1. dissociation of adsorbed CH3O into adsorbed HCHO and H on Ru(10-11): optB88-vdW//rev-vdW-DF2 (remark: the same calculation in rev-vdW-DF2 missed its lab check) activation barrier from the adsorbed reactant 0.81 eV
2. the reaction Ru(chd)(CO)2* → Ru(CO)2* + chd* on Ru/Si-terminated CsCl-type RuSi(110), chd: 1,3-cyclohexadiene: rev-vdW-DF2 (remark: this method missed its lab check) activation barrier from the adsorbed reactant 1.33 eV